Calculated properties

Al2NP (P3m1, trigonal) by DFT-HSE06 => mean electron effective mass 0.22 electron masses
VW4 (R-3m, rhombohedral) by DFT-PBEsol => calculated band gap 0.0 eV
Cd2HfSnO6 (R3, rhombohedral), (0001) biaxial strain, ε = -1.5% by rev-vdW-DF2 => calculated band gap 2.1 eV
CuAl (P6/mmm, hexagonal) by EAM (force field) => lowest optical phonon at the zone centre (negative if imaginary) -144.7 cm⁻¹
I4BrCl (C2, monoclinic) by PET-OMat-S+D3(BJ) (machine-learned potential) (remark: doubtful: it relaxed to a cell whose proportions differ from the given one's by over 8%) => formation energy -0.5 eV per atom
MnIrCoGe (F-43m, cubic), pressure: 9 GPa by DFT-r2SCAN => lowest optical phonon at the zone centre (negative if imaginary) 196.8 cm⁻¹
Ca4Mg4SnGe3 (I4mm, tetragonal) by DFT-r2SCAN => density 3.343 g/cm³, mean distance to the nearest neighbour 2.916 Å, lattice constant a 6.307 Å, lattice constant c 14.84 Å, mean distance from Sn to its 9 nearest neighbours 3.086 Å, mean distance from Ge to its 9 nearest neighbours 3.041 Å
LaPtNiAl (R3m, rhombohedral) by r2SCAN+rVV10 => volume 20 Å³ per atom
HfMoInN (P-3m1, trigonal) by MACE-MPA-0 (machine-learned potential) => lowest optical phonon at the zone centre (negative if imaginary) 43.46 cm⁻¹
Ca2MgNAs (P4/mmm, tetragonal) by PET-OMAD-S (machine-learned potential) => bulk modulus 73 GPa
SrPbF6 (P312, trigonal) by MS2 => mean electron effective mass 0.99 electron masses
InB4PSb4 (I-4, tetragonal) by DFT-HSE06 => calculated band gap 1.3 eV
GaInAsSb (Pmm2, orthorhombic) by DFT-PBEsol => formation energy -0.1 eV per atom
In2SeBr2Cl2 (Fmmm, orthorhombic) by B1WC => calculated band gap 2.1 eV
Cu2In (Cmcm, orthorhombic) by DFT-r2SCAN => density of states within about 0.2 eV of the Fermi level 0.266 states/eV per atom, Drude plasma energy (mean over directions) 7.863 eV, resistivity times mean free path, ρλ (mean over directions) 9.513 10⁻¹⁶ Ω m²
Pd5SnSi (P4/mmm, tetragonal) by DFT-PBEsol => formation energy -0.7 eV per atom
Ir (I4/mmm, tetragonal) by TPSS => calculated band gap 0.0 eV [experiment: Ir (fcc, Fm-3m): band gap 0 eV (a metal, no gap)]
Ti3Cu2 (I4/mmm, tetragonal) by DFT-PBEsol => formation energy -0.1 eV per atom
ZrAg2In (P2/m, monoclinic) by DFT-HSE06 => density of states within about 0.2 eV of the Fermi level 0.367 states/eV per atom, mean Fermi velocity 6.117 10⁵ m/s
LuCdPO (R-3m, rhombohedral), in the LuZnPO lattice by DFT-r2SCAN => mean distance to the nearest neighbour 2.287 Å, mean distance from the Cd site to its 7 nearest neighbours 2.656 Å
SnTiS2Se2 (P3m1, trigonal), pressure: 6 GPa by TPSSh => calculated band gap 0.3 eV
Nb4Se5STe2 (P1) by r2SCAN+D3(BJ) => lowest optical phonon at the zone centre (negative if imaginary) 78.96 cm⁻¹
YMnF6 (Fm-3m, cubic) by PET-OMat-S (machine-learned potential) (remark: without LO-TO splitting) => highest zone-center phonon frequency 572 cm⁻¹
InGaY4As6 (Cm) by AM05 (remark: doubtful: it includes the strain energy of another functional's geometry) => formation energy -0.8 eV per atom
TiWCAs (P-6m2) by r2SCAN-L => formation energy -0.5 eV per atom
Zn4Pb2Se4TeS (Cm) by DFT-PBEsol (remark: without LO-TO splitting) => highest zone-center phonon frequency 330 cm⁻¹
K2Li2TiSe4 (C222), +2.25% shear strain between [100] and [001] by DFT-HSE06 => calculated band gap 2.7 eV
Sn2Sc2Te5 (P-3m1) by DFT (LDA) => density of states within about 0.2 eV of the Fermi level 0.105 states/eV per atom
LiScTe2 (R-3m) by DFT-r2SCAN => lattice constant a 4.165 Å, lattice constant c 20.91 Å, density 4.870 g/cm³, mean distance to the nearest neighbour 2.955 Å
Al7PSb6 (I-4m2, tetragonal) by M06-2X => calculated smallest direct gap 3.347 eV
Co4Pt (Immm) by DFT-r2SCAN => calculated band gap 0.0 eV
ScGaAl2N4 (P3m1), -1.5% uniaxial strain along [0001], other dimensions held by DFT-HSE06 => calculated smallest direct gap 4.428 eV